DFT results

Compound; Method; Remark; Result
Rh(100) substrate with a pseudomorphic Ti coating; GGA-PBEsol; the same calculation in r2SCAN+rVV10 missed its lab check on wetting; "ΔE per atom for adding monolayer 1 from unstrained bulk metal (< 0 for wetting) -0.75 eV; ΔE_f (ML 2) per atom vs. unstrained bulk metal -0.05 eV; ΔE_f (ML 3) per atom vs. unstrained bulk metal 0.04 eV; difference in surface energy between the 1 ML-covered and clean substrate, film atoms referenced to the bulk metal -1.69 J m⁻²; adsorption energy per atom of the first monolayer, free-atom reference (positive = exothermic) 6.58 eV; energy per film atom to move the first monolayer from on top of the substrate to just below its top layer -0.94 eV"
pseudomorphic Rh on Hf(0001); r2SCAN+rVV10; "this method missed its lab check on wetting; the slab's magnetism may be an artefact"; "ΔE per atom for adding monolayer 1 from unstrained bulk metal (< 0 for wetting) -0.90 eV; ΔE_f (ML 2) per atom vs. unstrained bulk metal 1.39 eV; ΔE_f (ML 3) per atom vs. unstrained bulk metal 0.45 eV; difference in surface energy between the 1 ML-covered and clean substrate, film atoms referenced to the bulk metal -1.64 J m⁻²; adsorption energy per atom of the first monolayer, free-atom reference (positive = exothermic) 6.69 eV; energy per film atom to move the first monolayer from on top of the substrate to just below its top layer -0.08 eV"
coherently strained Zr film on a WS2 monolayer; rev-vdW-DF2; the same calculation in r2SCAN+rVV10 missed its lab check on wetting; "ΔE per atom for adding monolayer 1 from unstrained bulk metal (< 0 for wetting) 1.03 eV; ΔE_f (ML 2) per atom vs. unstrained bulk metal -0.23 eV; ΔE_f (ML 3) per atom vs. unstrained bulk metal 0.01 eV; difference in surface energy between the 1 ML-covered and clean substrate, film atoms referenced to the bulk metal 1.89 J m⁻²; adsorption energy per atom of the first monolayer, free-atom reference (positive = exothermic) 5.32 eV"
Ir(110) substrate with a pseudomorphic Fe coating; r2SCAN+rVV10; this method missed its lab check on wetting; "ΔE per atom for adding monolayer 1 from unstrained bulk metal (< 0 for wetting) -0.82 eV; ΔE_f (ML 2) per atom vs. unstrained bulk metal 0.28 eV; ΔE_f (ML 3) per atom vs. unstrained bulk metal -0.07 eV; difference in surface energy between the 1 ML-covered and clean substrate, film atoms referenced to the bulk metal -1.26 J m⁻²; adsorption energy per atom of the first monolayer, free-atom reference (positive = exothermic) 5.70 eV; energy per film atom to move the first monolayer from on top of the substrate to just below its top layer 0.55 eV"
Ti(0001) substrate with a pseudomorphic Ru coating; r2SCAN+rVV10; "this method missed its lab check on wetting; the slab's magnetism may be an artefact; includes a change of the substrate itself"; "ΔE per atom for adding monolayer 1 from unstrained bulk metal (< 0 for wetting) -0.35 eV; ΔE_f (ML 2) per atom vs. unstrained bulk metal 1.07 eV; difference in surface energy between the 1 ML-covered and clean substrate, film atoms referenced to the bulk metal -0.75 J m⁻²; adsorption energy per atom of the first monolayer, free-atom reference (positive = exothermic) 7.02 eV; energy per film atom to move the first monolayer from on top of the substrate to just below its top layer -0.22 eV"
Os(0001) substrate with a pseudomorphic Ni coating; RPBE; the same calculation in r2SCAN+rVV10 missed its lab check on wetting; "ΔE per atom for adding monolayer 1 from unstrained bulk metal (< 0 for wetting) -0.19 eV; ΔE_f (ML 2) per atom vs. unstrained bulk metal 0.18 eV; ΔE_f (ML 3) per atom vs. unstrained bulk metal 0.19 eV; difference in surface energy between the 1 ML-covered and clean substrate, film atoms referenced to the bulk metal -0.46 J m⁻²; adsorption energy per atom of the first monolayer, free-atom reference (positive = exothermic) 4.32 eV; energy per film atom to move the first monolayer from on top of the substrate to just below its top layer 0.67 eV"
pseudomorphic Ag on Au(111); r2SCAN+rVV10; this method missed its lab check on wetting; "ΔE per atom for adding monolayer 1 from unstrained bulk metal (< 0 for wetting) -0.04 eV; ΔE_f (ML 2) per atom vs. unstrained bulk metal -0.03 eV; ΔE_f (ML 3) per atom vs. unstrained bulk metal 0.01 eV; difference in surface energy between the 1 ML-covered and clean substrate, film atoms referenced to the bulk metal -0.09 J m⁻²; adsorption energy per atom of the first monolayer, free-atom reference (positive = exothermic) 3.21 eV; energy per film atom to move the first monolayer from on top of the substrate to just below its top layer -0.15 eV"
V(100) substrate with a pseudomorphic Zr coating; RPBE; "the same calculation in r2SCAN+rVV10 missed its lab check on wetting; the slab's magnetism may be an artefact"; "ΔE per atom for adding monolayer 1 from unstrained bulk metal (< 0 for wetting) -0.36 eV; ΔE_f (ML 2) per atom vs. unstrained bulk metal 0.31 eV; ΔE_f (ML 3) per atom vs. unstrained bulk metal -0.10 eV; difference in surface energy between the 1 ML-covered and clean substrate, film atoms referenced to the bulk metal -0.64 J m⁻²; adsorption energy per atom of the first monolayer, free-atom reference (positive = exothermic) 6.02 eV; energy per film atom to move the first monolayer from on top of the substrate to just below its top layer 1.11 eV"